Calculated properties

Task: estimate the rMS-RPBEl result for VPtGa (space group P63/mmc, #194) (remark: not the ground state; doubtful).
Answer: near-Fermi-level density of states (DOS, window half-width ≈ 0.2 eV) 1.080 states/eV per atom

Task: estimate the hybrid DFT (HSE06) result for γ-Cu3Sn (space group Fm-3m, #225).
Answer: near-Fermi-level density of states (DOS, window half-width ≈ 0.2 eV) 0.169 states/eV per atom and avg. Fermi velocity vF 15.36 10⁵ m/s

Q: What does vdW-DF-C09 give for epsilon-Ag3Sn?
A: The near-Fermi-level density of states (DOS, window half-width ≈ 0.2 eV) is 0.283 states/eV per atom.

Task: estimate the hybrid DFT (HSE06) result for Ni2CuSn (space group Fm-3m, #225) ((111)-plane biaxial strain: -3%).
Answer: near-Fermi-level density of states (DOS, window half-width ≈ 0.2 eV) 0.352 states/eV per atom, avg. Fermi velocity vF 9.277 10⁵ m/s, strain energy Es 24.34 meV/atom and mean in-plane normal stress in the tension-positive convention -10.35 GPa

Q: What does hybrid DFT (HSE06) give for ZrPd2Ga (space group Fm-3m, #225)?
A: The near-Fermi-level density of states (DOS, window half-width ≈ 0.2 eV) is 0.486 states/eV per atom and the avg. Fermi velocity vF is 5.395 10⁵ m/s.

Task: estimate the DFT (PBEsol) result for LaNiPtSn2 (space group P4/nmm, #129).
Answer: near-Fermi-level density of states (DOS, window half-width ≈ 0.2 eV) 0.572 states/eV per atom

Task: estimate the DFT (PBEsol) result for Hf2Sc4CuAu (space group Pmmm) (+1.5% shear strain between [010] and [001]).
Answer: near-Fermi-level density of states (DOS, window half-width ≈ 0.2 eV) 1.030 states/eV per atom, strain energy Es 0.898 meV/atom and τ_shear 0.939 GPa

Q: What does DFT (PBEsol) give for Zr2S (space group P63/mmc, #194) (under an applied pressure of 7.5 GPa)?
A: The near-Fermi-level density of states (DOS, window half-width ≈ 0.2 eV) is 0.444 states/eV per atom.

Q: What does DFT (PBEsol) give for ZrW2AlC4 (space group C2/m, #12)?
A: The near-Fermi-level density of states (DOS, window half-width ≈ 0.2 eV) is 0.291 states/eV per atom.

Task: estimate the DFT (PBEsol) result for NiAs-type ScTe (space group P63/mmc).
Answer: near-Fermi-level density of states (DOS, window half-width ≈ 0.2 eV) 0.791 states/eV per atom, avg. Fermi velocity vF 3.137 10⁵ m/s, G_Hill 36.29 GPa, Young's modulus (Voigt–Reuss–Hill average) 93.03 GPa, C11 98.80 GPa and C12 39.47 GPa

Task: estimate the optB88-vdW result for ZrVTi2Si4 (space group Pmmm).
Answer: near-Fermi-level density of states (DOS, window half-width ≈ 0.2 eV) 0.561 states/eV per atom

Task: estimate the OFR2 result for Pt2CuAl (space group P2/m, #10).
Answer: near-Fermi-level density of states (DOS, window half-width ≈ 0.2 eV) 0.458 states/eV per atom and avg. Fermi velocity vF 5.002 10⁵ m/s

Q: What does rev-vdW-DF2 give for TaNbPdS6 (space group Cm, #8)?
A: The near-Fermi-level density of states (DOS, window half-width ≈ 0.2 eV) is 0.152 states/eV per atom.

Q: What does HSE12s give for Cu7Au2 (space group P-31m, #162)?
A: The near-Fermi-level density of states (DOS, window half-width ≈ 0.2 eV) is 0.195 states/eV per atom.

Q: What does DFT (PBEsol) give for Nb4ZnC2As (space group P-6m2)?
A: The near-Fermi-level density of states (DOS, window half-width ≈ 0.2 eV) is 0.354 states/eV per atom.

Task: estimate the r2SCAN+SOC result for Gd2Pd6In (space group P-3m1, #164) (remark: doubtful).
Answer: near-Fermi-level density of states (DOS, window half-width ≈ 0.2 eV) 0.355 states/eV per atom

Task: estimate the AM05 result for Ba2NbMoO6 (space group Fm-3m, #225) (under an applied pressure of 20 GPa) (remark: not the ground state; doubtful: the k-mesh, or the interpolation on it, may be too coarse).
Answer: near-Fermi-level density of states (DOS, window half-width ≈ 0.2 eV) 0.305 states/eV per atom

Q: What does rev-vdW-DF2 give for Nb2ReSe4Te2 (space group P3m1, #156)?
A: The near-Fermi-level density of states (DOS, window half-width ≈ 0.2 eV) is 0.933 states/eV per atom.

Q: What does DFT (PBEsol) give for Sr2AuZn (space group P21/m, #11) ((001)-plane biaxial strain: -0.75%)?
A: The near-Fermi-level density of states (DOS, window half-width ≈ 0.2 eV) is 0.647 states/eV per atom, the strain energy Es is 0.433 meV/atom and the mean in-plane normal stress in the tension-positive convention is -0.327 GPa.

Q: What does DFT (r2SCAN) give for Cr3Fe2Pt (space group P3m1, #156) (remark: doubtful)?
A: The near-Fermi-level density of states (DOS, window half-width ≈ 0.2 eV) is 0.903 states/eV per atom, the electron spin polarization in an energy window around EF is 3.29 % and the max. atomic spin moment ms is 3.115 Bohr magnetons.

Q: What does DFT (PBEsol) give for V5AgC2 (space group Immm, #71)?
A: The near-Fermi-level density of states (DOS, window half-width ≈ 0.2 eV) is 0.692 states/eV per atom.

Task: estimate the TASK result for AlAs2GaN4 (space group I-4, #82).
Answer: near-Fermi-level density of states (DOS, window half-width ≈ 0.2 eV) 0.155 states/eV per atom

Task: estimate the DFT (LDA) result for Hf3SSe3Te2 (space group Cm, #8) ((100)-plane biaxial strain: +0.8%).
Answer: near-Fermi-level density of states (DOS, window half-width ≈ 0.2 eV) 0.079 states/eV per atom

Q: What does DFT (r2SCAN) give for Ge2Sn7C (space group Imm2, #44)?
A: The near-Fermi-level density of states (DOS, window half-width ≈ 0.2 eV) is 0.225 states/eV per atom.